| crystal | symmetry | system | functional | remark | result |
|---|---|---|---|---|---|
| strontium monoxide (SrO) | Fm-3m, No. 225 | (111) cleavage, cut between atomic planes 1.49 Å apart, with Sr outermost on one side and O on the other | PBEsol on rescaled r2SCAN geometries | not checked against measurements | critical stress σc for rigid cleavage, estimated at the r²SCAN peak-stress opening 40.3 GPa |
| intact Hf–O bond near the interface of non-crystalline HfO2 on a monolayer of MoS2 | - | 2.1 Å into the amorphous HfO2 from interface 1, total charge 0, reaction: Hf-O + HF → Hf-F + H-O | RPBE | one path at one site in one model; a doubtful saddle; no saddle lies above both ends; not checked against measurements | activation energy of the reverse reaction 1.34 eV |
| clean (110) surface of GaAs | - | surface Ga atom (bonded to 3 As, and to P of the adsorbate; 0.5 Å below the adsorbate-free surface's top heavy atom) beside intact adsorbed PH3, coverage 0.74 per nm² | PBEsol ΔSCF on r2SCAN+rVV10 geometries | its lab check passed, but had no case like this | ΔBE(Ga 2p3/2) vs. the substrate peak 0.12 eV |
| tantalum disilicide (TaSi2) | P6222, No. 180 | Re substitutional on Si, rich limits set by the pure elements or spontaneous vacancies, ignoring other compounds | optB86b-vdW on r2SCAN geometries | not checked against measurements | solution energy of Re under Ta-rich conditions, relative to bulk Re 1.56 eV; solution energy of Re under Si-rich conditions, relative to bulk Re 2.24 eV |
| a-InGaZnO (In:Ga:Zn = 3:1:2) | - | In atom (neighbours O at 2.05, 2.16, 2.23 and 2.23 Å; H at 1.87 Å; nearest metal Zn at 3.13 Å; 1.87 Å from the defect) at an O vacancy with one H 3.6 Å away (charge -1; as H on metal; the missing O was bonded to 3 In and 1 Ga; the metals nearest to the vacant site are Zn at 1.5 Å, Ga at 1.6 Å, In at 2.5 Å, Zn at 2.8 Å and Zn at 3.5 Å) | HSE06 ΔSCF on r2SCAN geometries | not checked against measurements; a learned potential made the glass; it may ionize in a larger cell; metals trap two of the electrons, and in HSE06 such forms are almost never as stable as charge +1; without the cell's charged background, about 0.2 eV higher per unit of positive charge | In 3d XPS binding energy shift vs. the mean over In atoms in the defect-free film -0.08 eV |
| an intermediate of the gas-phase ligand exchange TiHF3 + AlH3 → TiH2F2 + AlH2F | - | singlet, with both the old and the new bonds | ωB97X-D3(BJ) | - | Ti-F bond length (bond that breaks during the reaction) 2.00 Å; Mayer bond order of the Ti–F bond broken in the reaction 0.37; Al-H bond length (bond that breaks during the reaction) 1.74 Å; Mayer bond order of the Al–H bond broken in the reaction 0.42; Ti-H internuclear distance for the bond formed in going from reactants to products 1.81 Å; bond order (Mayer) of the Ti–H bond formed on going from reactants to products 0.55 |
| monoclinic hafnium(IV) oxide | P21/c, No. 14 | interstitial W atom, charge 0, atom: Hf with 7 O at 2.11 to 2.25 Å and 1 W at 2.63 Å, 2.6 Å from the defect | r²SCAN | the ground state's spin is unsure | ground-state Bader charge of Hf 2.35 e |
| gas-phase protolysis Rh(EtCp)(chd) + N2H4 → Rh(NH2NH)(chd) + EtCpH | - | EtCpH: 1-ethylcyclopentadiene, chd: 1,3-cyclohexadiene | transition-state theory with Eckart tunneling on PBE0-D3(BJ)//ωB97X-D3(BJ) | the same calculation in ωB97M-V missed its lab check on rates | log10 rate constant (cm3 molecule-1 s-1, 100 °C, high-P limit) -35.8; log10 rate constant (cm3 molecule-1 s-1, 200 °C, high-P limit) -31.2; log10 rate constant (cm3 molecule-1 s-1, 300 °C, high-P limit) -28.3; log10 rate constant (cm3 molecule-1 s-1, 400 °C, high-P limit) -26.2 |
| bare rutile SnO2(110) | - | ordered monolayer of the thiol C10H5F17S (R-SH → RS* + H*, R = 1H,1H,2H,2H-perfluorodecyl, H* on a surface anion), 3.11 molecules per nm², 2 per cell | rev-vdW-DF2 | this kind of calculation missed its lab check; sensitive to the slab's thickness | film thickness from the topmost atom of the uncoated substrate to the topmost atom of the monolayer, ignoring hydrogen 12.3 Å |
| β-Si3N4(0001) with 6.0 OH and 6.0 NH per nm² | - | band of the antisymmetric N-C stretch of CH3 bonded to N (3 modes per cell) at the reacting site after the step O-H* + Hf(NMe2)4 → O-Hf(NMe2)3* + HNMe2, 1.5 nm² cell | rev-vdW-DF2 | the product may have lower forms | mean length of the bonds involved in the stretch 1.455 Å |
| a-SiO2 surface, OH coverage 4.1 nm⁻² | - | reaction O-H* + O-Ni(acac)* → (O)2Ni* + Hacac (later ligand exchange; following O-H* + Ni(acac)2 → O-Ni(acac)* + Hacac; the grafted Ni is bonded to one O, one OH and one Si of the surface), 1.45 nm² cell | rev-vdW-DF2//r2SCAN+rVV10 | not checked against measurements; a second program differs on some of this step's energies; a structure isn't fully relaxed; one patch of a glass that a learned potential made | reaction energy ΔE before by-product desorption, products adsorbed 0.71 eV |
| amorphous In-Ga oxide (In:Ga = 1:1) | - | Ga atom (bonded to 4 O; 3.79 Å from the defect) at interstitial H (charge +1; as a hydroxyl; nearest metals In at 2.5 Å, In at 2.6 Å, In at 2.7 Å, Ga at 2.8 Å and Ga at 2.8 Å) | LAK on r2SCAN geometries | such values missed their lab check; a learned potential made the glass; includes a lasting rearrangement of the glass | ⁷¹Ga C_Q -17.6 MHz |
| 4H-carborundum | - | pair made of a F substitutional on C and a Ti substitutional on Si, 4H polytype, charge -1, on the C site with 4 Si at 1.89 Å and the Si site with 4 C at 1.89 to 1.90 Å, atom: Ti with 3 C at 2.00 to 2.13 Å and 1 F at 2.04 Å, part of the defect | HSE06 ΔSCF on r2SCAN geometries | such values missed their lab check, which had only other elements; less sure, as charge may have moved towards the hole | Ti 2p BE shift referenced to the titanium-on-silicon defect with charge 0 -1.39 eV |
| SiO2 on Si0.75Ge0.25(001) strained to Si | - | Si dangling bond (backed by two Si and one Ge, a model of the Pb1 centre) with As in place of the Si near the interface, 1.0 Å into the Si0.75Ge0.25 from interface 1 | HISS | one site in one model; shallow levels aren't counted | stable charge state for EF from EV to EC in Si0.75Ge0.25 0.00 e |
| SiH3SiH2 adsorbed on Ni-terminated δ-Ni2Si(100) (axes b < a < c) precovered with 13.4 Si per nm² | - | 1.05 nm² cell | rev-vdW-DF2 | this method missed its lab check on clean surfaces; the surface itself rearranges | ΔE_form (ref. SiH4(g) and H2(g)) -1.07 eV |
| H_i in a-In-Ga-Mg-O (In:Ga:Mg = 1:1:1) | - | - | DD-PBE0 | a learned potential made the glass; not checked against measurements; in r2SCAN it would probably ionise first at some sites | SD over sites of the lowest one-hop barrier, H moving among the metal atoms, q = -1 0.33 eV |
| Ta4N3 | I4/mmm, No. 139 | Mn substitutional on N, vacancy-ordered rock-salt structure, the lowest of the inequivalent sites | optB86b-vdW on r2SCAN geometries | not checked against measurements | Mn impurity formation energy, referenced to bulk Mn and N2 6.35 eV |
| diamond cubic Si | Fd-3m | Au on Si's site next to Ge on Si's site, charge +1, spin 1, about Cs symmetry, nucleus: Si with 4 Si at 2.35 to 2.36 Å, 5.87 Å from the atom with the most spin | r2SCAN on HSE06 geometries | the ground state is unsure | site spin magnetisation (Voronoi-cell integration) 0.026 electrons |
| α-Al2O3 | R-3c | Ge on Al's site next to Ge on Al's site, charge +1, spin 1/2, about C3 symmetry, nucleus: O with 3 Al at 1.85 to 2.00 Å and 1 Ge at 1.89 Å, 1.89 Å from the atom with the most spin, mean of 3 alike | PBEsol on HSE06 geometries | this charge is never the stable one; the sign means little, as η is near 1 | nuclear quadrupole coupling constant of ¹⁷O 2.64 MHz |
| β-gallium sesquioxide | C2/m, No. 12 | pair made of a Li substitutional on Ga and an interstitial H atom, charge +1, spin 1, on the Ga site with 4 O at a mean 1.84 Å, about Cs symmetry, nucleus: Ga with 6 O at 1.93 to 2.07 Å, 2.0 Å from the atom with the most spin, mean of 2 alike | r2SCAN on HSE06 geometries | - | e²qQ/h for ⁶⁹Ga 10.8 MHz; site spin magnetisation (Voronoi-cell integration) -0.007 electrons |
| orthorhombic (Pca2_1) Hf0.5Zr0.5O2(001) ferroelectric capacitor with Mo(110) electrodes at zero bias | - | 8 cation planes thick, ordered alloy, bcc Mo strained to fit the film, abrupt single-domain model, polarization counted from cubic fluorite, with Zr in place of all the outermost cations at its top interface, polarized away from the top interface | LDA on r2SCAN+rVV10 geometries | not checked against measurements | top-contact Schottky barrier for electrons minus that of the stoichiometric contact 0.22 eV |
| H loss from adsorbed CH3OH to give CH2OH* and H* on Ru(0001) after preadsorption of 1.9 C5H5 per nm² | - | 1.59 nm² cell | harmonic transition-state theory on RPBE//rev-vdW-DF2 | - | log10 of the reverse reaction rate per site in s⁻¹ at unit coverages and 300 °C 6.1 |
| tantalum heminitride (Ta2N) | P-3m1, No. 164 | isolated [2-1-10] wire in vacuum, 0.58 nm in diameter,, 6 atoms per repeat, as Ta4N2 | r²SCAN | not checked against measurements; magnetic here, unlike the bulk, perhaps spuriously | energy ΔE above the bulk crystalline phase (T = 0 K) 1.726 eV atom⁻¹; surface excess energy based on nominal area at 0 K 2.98 J/m^2 |
| amorphous In-Ga-Zn oxide (In:Ga:Zn = 5:1:3) | - | O atom (bonded to 1 Ga and 3 Zn; 3.18 Å from the defect) at an O vacancy (charge 0; the missing O was bonded to 2 In and 2 Zn; nearest metals Zn at 1.6 Å, Zn at 1.7 Å, In at 2.0 Å, In at 2.3 Å and Ga at 3.3 Å) | r²SCAN | not checked against measurements; a learned potential made the glass; the structure isn't a minimum in HSE06; with the core hole its sign may differ | initial-state contribution to the O 1s binding energy shift from the average over O atoms in the defect-free film 0.44 eV; initial-state ΔBE(O 1s) vs. the same atom without the defect -0.19 eV |
| interstitial O atom in the vicinity of the a-Al2O3/a-InGa3Zn2O8 interface | - | 0.2 Å into the amorphous InGa3Zn2O8 from interface 1, bonded to 1 O at charge +2, bonded to 2 Ga + 2 Zn at charge -2 | HISS | one site in one model; includes a wider rearrangement of the stack; the defect moves or rebonds away from this site; the same calculation in HSE06 missed its lab check | effective correlation energy U (negative for negative-U behavior), charge state +1 0.44 eV |
| Ti2AlN | P63/mmc, No. 194 | Ga diffusing by the vacancy mechanism, on Al's site, paired with a vacancy of Al | optB86b-vdW on r2SCAN geometries | not checked against measurements | solute–vacancy binding energy (positive = attractive) 0.06 eV |
| O vacancy with 2 Al substituting for 2 neighboring Hf near the a-HfO2/a-SiO2 interface | - | 1.2 Å into the amorphous HfO2 from interface 1 | HISS | one site in one model; a nearby site is lower; a lower state of another sort isn't counted; a lower structure may be missing; includes a wider rearrangement of the stack; a hybrid's energy for a metal is a doubtful reference; not checked against measurements | passivation reaction energy (negative if exothermic) exchanging atoms with fcc Al and hcp Hf (Fermi level at mid-gap of amorphous HfO2) 2.48 eV |
| initially clean ZrN(100) with 1.2 nm⁻² N exchanged for O | - | removal of one surface atom as Zr(g), 0.84 nm² cell | rev-vdW-DF2//r2SCAN+rVV10 | not checked against measurements; an upper bound | E_removal (easiest site found, any ligands from the surface) 8.79 eV |
| Ga3AlP4 | P-43m, No. 215 | Cr substitutional on Al, an ordered alloy | r²SCAN | - | on-site magnetic moment of Cr in the -1 charge state, integrated over the PAW sphere 3.12 Bohr magnetons; on-site magnetic moment of Cr in the -2 charge state, integrated over the PAW sphere 3.39 Bohr magnetons |
| bare rutile GeO2(110) | - | etch step (*O)GeCl4 → the surface without it + GeCl4(g) (GeCl4 leaving; once the site has reacted with 4 HCl), 1.07 nm² cell | r2SCAN+rVV10 | sensitive to the slab's thickness | change in supercell dipole along the outward surface normal, from the pre-reaction surface to the post-reaction surface free of gaseous products 0.73 e Å |
| AlF on Al-terminated D0₂₃-ZrAl3(110) | - | - | detailed balance with unit sticking on RPBE//rev-vdW-DF2 | the same calculation in rev-vdW-DF2 missed its lab check on binding energies | lg(k_des/s⁻¹) at T = 200 °C 0.1; lg(k_des/s⁻¹) at T = 300 °C 2.8; lg(k_des/s⁻¹) at T = 400 °C 4.6 |
| reaction MoO2(acac)2* → MoO2(CH3C(O)CHC(CH2)O)(acac)* + H* on Mo(321) precovered with 9.0 NH per nm² | - | 1.67 nm² cell, acac: acetylacetonate | harmonic transition-state theory on rev-vdW-DF2 | this method missed its lab check on clean surfaces' barriers; the layer rearranges into a higher form than its reference, and a lower one may exist; the search may have missed a lower arrangement of the layer; may be too fast, as any rise to the separated fragments isn't counted | log₁₀ of the forward rate constant kf (s⁻¹) at 200 °C 9.7; log₁₀ of the forward rate constant kf (s⁻¹) at 300 °C 10.3; log₁₀ of the forward rate constant kf (s⁻¹) at 400 °C 10.8; decadic logarithm of the reactive sticking coefficient at 300 °C in the absence of blocking by the layer 0.0 |